crystal	symmetry	case	measured	theory	result
Nb₂Zr₃N₅	R3̄m	-	-	PET-OMAD-S (machine-learned potential)	frequency of the lowest Γ-point optical mode (negative values denote imaginary frequencies) 102.4 cm^-1
D022-TiGa₃	-	-2% [110] uniaxial strain	unstrained TiGa3 (D022, I4/mmm): a = 3.789, c = 8.734 Å	PBE	length of lattice vector a 3.767 Å; unit-cell edge length c 8.853 Å; density ρ 6.797 g/cm³; mean nearest-neighbour (NN) spacing 2.635 Å; shortest Ti–neighbor distance in the first coordination shell 2.635 Å; maximum first-shell bond length around titanium 2.906 Å
BaSrTi₂O₆	Fm3̄m	-	-	PBEsol	length of lattice vector a 7.871 Å; density ρ 5.675 g/cm³; mean nearest-neighbour (NN) spacing 2.131 Å
Ge13Si3	Cm	-	-	GFN1-xTB (tight binding)	mean atomic volume 23.9 Å³ per atom